Calculated properties

Compound & Space group & Functional & Remark & Enthalpy of formation [eV per atom] \\
\hline
V$_{8}$Ta$_{3}$Hf & P3m1 & r²SCAN+D3(BJ) & - & -0.08 \\
Co$_{8}$Si & I4/mmm & r²SCAN+rVV10 & doubtful: it includes the strain energy of another functional's geometry & -0.08 \\
Y$_{2}$MgSe$_{3}$ & I4/mmm & LDA & doubtful: it includes the strain energy of another functional's geometry & -1.67 \\
BiAuRb$_{2}$ & Cmcm & optB88-vdW & - & -0.49 \\
mullite-type Al$_{4}$Bi$_{2}$O$_{9}$ & - & LDA & doubtful: it includes the strain energy of another functional's geometry & -2.76 \\
InPd$_{2}$La$_{3}$Mg$_{3}$ & P$\bar{6}$2m & r2SCAN & - & -0.57 \\
TiTaC & P3m1 & r2SCAN & - & -0.72 \\
Sr2PdAuZn2 & Pmc21 & PBEsol & - & -0.54 \\
AlNi$_{2}$Nb & P4/mmm & HSE06 & doubtful: it includes the strain energy of another functional's geometry & -0.43 \\
PbRb$_{2}$Ge$_{2}$Se$_{4}$ & C2/m & PET-OMat-S (machine-learned potential) & - & -0.66 \\
CdZn$_{2}$Be$_{2}$SSe$_{4}$ & Imm2 & PBEsol & - & -0.69 \\
La4Zn2O & I4/mmm & PBEsol & - & -0.93 \\
Al$_{8}$Ni$_{4}$CoMn$_{3}$ & I4/mmm & r2SCAN & doubtful & -0.50 \\
Ni$_{3}$PdRu$_{2}$GeSi$_{2}$ & Amm2 & PET-OMat-S (machine-learned potential) & - & -0.43 \\
In$_{2}$Al$_{3}$LiS$_{4}$Se$_{4}$ & P$\bar{4}$ & LDA & doubtful: it includes the strain energy of another functional's geometry & -0.87 \\
V$_{3}$NbSr$_{5}$O$_{15}$ & P3m1 & PBEsol & - & -2.90 \\
SnNb$_{4}$C$_{2}$P & P$\bar{6}$m2 & HSE06 & doubtful: it includes the strain energy of another functional's geometry & -0.76 \\
GaNiZr$_{4}$ & P4/mcc & HSE06 & - & -0.37 \\
BaCaIrZn6 & P3m1 & PET-OMat-S (machine-learned potential) & - & -0.21 \\
Hf8ZrTi3N4 & C2/m & PET-MAD-S 1.6 (machine-learned potential) & - & -0.97 \\
CsCl-type CdLu & - & vdW-DF-cx & doubtful: it includes the strain energy of another functional's geometry & -0.30 \\
W$_{2}$V$_{2}$B$_{3}$C & Cm & vdW-DF-cx & doubtful: it includes the strain energy of another functional's geometry & -0.46 \\
Al$_{5}$Ru$_{4}$Ge & Cmmm & PBEsol & - & -0.59 \\
HgAg$_{2}$GeSe$_{4}$ & I$\bar{4}$2m & r2SCAN & - & -0.25 \\
FrSeO$_{2}$F & P2$_{1}$/m & r2SCAN & doubtful: the cell isn't fully relaxed & -1.63 \\
InAlMg$_{6}$Sr & P4mm & MACE-MPA-0 (machine-learned potential) & - & -0.10 \\
RhRu$_{3}$La$_{2}$Si$_{2}$P$_{2}$ & C2 & r2SCAN & - & -1.11 \\
Cu$_{8}$Co & I4/mmm & MACE-MPA-0 (machine-learned potential) & - & 0.08 \\
BiSc$_{2}$SbTe$_{6}$ & Cm & rev-vdW-DF2 & - & -0.69 \\
Fe$_{2}$P$_{2}$O$_{7}$ (iron(II) pyrophosphate) & P2$_{1}$/c & r²SCAN+rVV10 & - & -2.10 \\
Sn$_{2}$ZrS$_{5}$Se & Cm & LDA & doubtful: it includes the strain energy of another functional's geometry & -0.81 \\
BiCdRbBrCl$_{5}$ & P1 & PBEsol & - & -1.30 \\